Simulation summary

TM run on NbBaB4 in P6/mmm, lattice fixed to that of CaNbB4 finished: electronic DOS in a window of about ±0.2 eV centered on the Fermi energy = 0.351 states/eV per atom
r2SCAN run on TiZrHf6N2 in P4/mmm finished: unit-cell edge length a = 4.472 Å, lattice constant c = 8.953 Å, crystallographic density D_x = 11.48 g/cm^3, average nearest-neighbor distance = 2.415 Å
HSE06+D3 run on tetrabromomethane in I-42m, external pressure of 2 GPa finished: effective mass of electrons = 1.02 m_0
r²SCAN+D3(BJ) run on cuprous hexafluoroantimonate in P3m1 finished: formation energy per atom = -2.17 eV per atom
rVV10 run on RhMnNi2Se8 in C2/m, at 2 GPa (remark: not the ground state) finished: magnetic moment per atom = 0.21 μ_B/atom
WC run on Al5CoMn4 in P4/mmm, (001) biaxial strain, ε = +1% finished: electronic DOS in a window of about ±0.2 eV centered on the Fermi energy = 0.487 states/eV per atom, spin polarization near the Fermi level = -31.14 %, largest on-site spin moment = 2.402 μ_B
r2SCAN run on HfWO4 in P4/nbm (remark: doubtful: a missing or small moment may come from starting with too little spin, or none) finished: electronic DOS in a window of about ±0.4 eV centered on the Fermi energy = 0.596 states/eV per atom
r2SCAN run on FeLa2LiO6 in R-3, +1.5% [0001] uniaxial strain, lateral dimensions fixed (remark: not the ground state) finished: magnetic moment per atom = 0.30 μ_B/atom
r2SCAN run on Tl2VF4 in I4/mmm finished: formation energy per atom = -2.42 eV per atom
HSE06 run on Au6PdCoMn in Cm (remark: doubtful: the cells may be in different spin or electronic states, so their differences needn't come from the stated change) finished: magnetic moment per atom = 0.75 μ_B/atom
r2SCAN run on YPd2In3 in P6/mmm finished: formation energy per atom = -0.61 eV per atom
MACE-MPA-0+D3(BJ) (machine-learned potential) run on Mn2Mg2S3Te in R3m finished: volume per atom = 24.1 Å³/atom
PBEsol run on KMgAsO4 in I-4 finished: elastic constant C33 = 49.77 GPa, elastic constant C44 = 10.10 GPa, Poisson's ratio (Voigt–Reuss–Hill average) = 0.353, speed of sound (longitudinal, polycrystalline) = 4.721 km/s, transverse wave speed c_T in a polycrystalline solid = 2.249 km/s, θ_D from the mean sound velocity = 289.4 K
PBEsol run on Sn4Si3Ge in P3m1 finished: volume per atom = 27.2 Å³/atom
r2SCAN run on AuAgCa2As2 in Pmma finished: volume per atom = 22.4 Å³/atom
GFN1-xTB (tight binding) run on Ga3BP4 in I-42m, ordered, space group I-42m finished: volume per atom = 19.6 Å³/atom
HSE06+D3 run on Sn2ZrS6 in P-31m, P-31m configuration, 67% heteroatomic pairs finished: calculated VBM–CBM gap = 1.61 eV
PBE0 run on Au2MgSiTe4 in I-42m finished: calculated min. direct gap = 1.289 eV
PET-OMat-S (machine-learned potential) run on Fe4V3NbTa4 in P2/m finished: K_0 = 191 GPa
PBEsol run on GaFeMn4 in C2/m (remark: doubtful) finished: electronic DOS in a window of about ±0.2 eV centered on the Fermi energy = 0.947 states/eV per atom, spin polarization near the Fermi level = -7.80 %, largest on-site spin moment = 1.865 μ_B
r2SCAN run on Sc3Ti5N8 in R-3m, +2% uniaxial strain along [1-100] finished: electronic DOS in a window of about ±0.4 eV centered on the Fermi energy = 0.358 states/eV per atom, strain energy E_s = 5.341 meV/atom, σ_uniaxial (tensile > 0) = 8.597 GPa
PBEsol run on Hf6NiBi2 in P-62m finished: volume per atom = 20.8 Å³/atom
PBEsol run on Ni5PdTe6Se2 in R3m, external pressure of 0.5 GPa finished: volume per atom = 20.4 Å³/atom
mBEEF run on Pt2GeSi in P4/nmm finished: volume per atom = 14.8 Å³/atom